Simulation summary

At the binary-encounter-Bethe (BEB) theory on Hartree-Fock orbitals with an ωB97M-V threshold level, gaseous C2H (name: ethynyl radical) (remark: not checked against measurements) shows a total electron ionization cross section at 100 eV of 3.80 Å², a total electron ionization cross section at 200 eV of 3.01 Å², a total electron ionization cross section at 500 eV of 1.76 Å² and a total electron ionization cross section at 1000 eV of 1.07 Å². At the binary-encounter-Bethe (BEB) theory on Hartree-Fock orbitals with an ωB97M-V threshold level, gaseous ZrHCl3 (name: trichlorohydridozirconium) (remark: not checked against measurements; Hartree-Fock's electronic state may differ from DFT's) shows a total electron ionization cross section at 100 eV of 12.5 Å², a total electron ionization cross section at 200 eV of 9.80 Å², a total electron ionization cross section at 500 eV of 5.67 Å² and a total electron ionization cross section at 1000 eV of 3.42 Å². According to binary-encounter-Bethe (BEB) theory on Hartree-Fock orbitals with an ωB97M-V threshold, gaseous SnH3(vinyl) (name: trihydrido(vinyl)tin) (remark: not checked against measurements) has a total electron ionization cross section at 100 eV of 9.26 Å², a total electron ionization cross section at 200 eV of 6.99 Å², a total electron ionization cross section at 500 eV of 3.95 Å² and a total electron ionization cross section at 1000 eV of 2.36 Å². At the binary-encounter-Bethe (BEB) theory on Hartree-Fock orbitals with an ωB97M-V threshold level, gaseous (CH2SiH2)3 (name: 1,3,5-trisilacyclohexane) (remark: not checked against measurements) shows a total electron ionization cross section at 100 eV of 18.1 Å², a total electron ionization cross section at 200 eV of 13.8 Å², a total electron ionization cross section at 500 eV of 7.79 Å² and a total electron ionization cross section at 1000 eV of 4.65 Å². According to binary-encounter-Bethe (BEB) theory on Hartree-Fock orbitals with an ωB97M-V threshold, gaseous SnCl4(thf) (name: tetrachloro(tetrahydrofuran)tin) (remark: not checked against measurements) has a total electron ionization cross section at 100 eV of 25.1 Å², a total electron ionization cross section at 200 eV of 19.8 Å², a total electron ionization cross section at 500 eV of 11.5 Å² and a total electron ionization cross section at 1000 eV of 6.97 Å². According to binary-encounter-Bethe (BEB) theory on Hartree-Fock orbitals with an ωB97M-V threshold, gaseous RuO2H (name: hydridodioxoruthenium) (remark: not checked against measurements; Hartree-Fock's electronic state may differ from DFT's) has a total electron ionization cross section at 100 eV of 7.01 Å², a total electron ionization cross section at 200 eV of 6.09 Å², a total electron ionization cross section at 500 eV of 3.86 Å² and a total electron ionization cross section at 1000 eV of 2.41 Å². At the binary-encounter-Bethe (BEB) theory on Hartree-Fock orbitals with an ωB97M-V threshold level, gaseous SiF4(NHMe2) (name: (dimethylamine)tetrafluorosilicon) (remark: not checked against measurements) shows a total electron ionization cross section at 100 eV of 12.7 Å², a total electron ionization cross section at 200 eV of 11.3 Å², a total electron ionization cross section at 500 eV of 7.20 Å² and a total electron ionization cross section at 1000 eV of 4.52 Å². According to binary-encounter-Bethe (BEB) theory on Hartree-Fock orbitals with an ωB97M-V threshold, gaseous CH3Br (name: bromomethane) (remark: not checked against measurements) has a total electron ionization cross section at 100 eV of 6.87 Å², a total electron ionization cross section at 200 eV of 5.22 Å², a total electron ionization cross section at 500 eV of 2.95 Å² and a total electron ionization cross section at 1000 eV of 1.76 Å². According to binary-encounter-Bethe (BEB) theory on Hartree-Fock orbitals with an ωB97M-V threshold, gaseous GeH2(OMe)2 (name: dimethoxygermane) (remark: not checked against measurements) has a total electron ionization cross section at 100 eV of 12.2 Å², a total electron ionization cross section at 200 eV of 9.93 Å², a total electron ionization cross section at 500 eV of 5.93 Å² and a total electron ionization cross section at 1000 eV of 3.62 Å². At the binary-encounter-Bethe (BEB) theory on Hartree-Fock orbitals with an ωB97M-V threshold level, gaseous Al(CF3)3 (name: tris(trifluoromethyl)aluminium) (remark: not checked against measurements) shows a total electron ionization cross section at 100 eV of 14.2 Å², a total electron ionization cross section at 200 eV of 13.4 Å², a total electron ionization cross section at 500 eV of 9.03 Å² and a total electron ionization cross section at 1000 eV of 5.80 Å². According to binary-encounter-Bethe (BEB) theory on Hartree-Fock orbitals with an ωB97M-V threshold, gaseous GeS (name: germanium monosulfide) (remark: not checked against measurements) has a total electron ionization cross section at 100 eV of 6.89 Å², a total electron ionization cross section at 200 eV of 4.95 Å², a total electron ionization cross section at 500 eV of 2.69 Å² and a total electron ionization cross section at 1000 eV of 1.58 Å². According to binary-encounter-Bethe (BEB) theory on Hartree-Fock orbitals with an ωB97M-V threshold, gaseous SOF3 (name: trifluorooxosulfur) (remark: not checked against measurements) has a total electron ionization cross section at 100 eV of 6.20 Å², a total electron ionization cross section at 200 eV of 5.80 Å², a total electron ionization cross section at 500 eV of 3.88 Å² and a total electron ionization cross section at 1000 eV of 2.48 Å².